{"compound": "a-InGaZnO4 (low density, 5.53 g/cc)", "system": "O atom (bonded to 1 Ga and 2 Zn at 1.81 to 1.94 Å), defect-free, quenched sample 4", "method": "r²SCAN", "remark": "such values missed their lab check; a learned potential made the glass; the sign means little, as η is near 1", "NQCC C_Q for ¹⁷O [MHz]": 3.97, "quadrupole asymmetry parameter η": 0.95}